Computed values

With PBE, we obtain for rhombohedral Mg2HfGeO6 [No. 146] a volume of 10.9 Å³ per atom.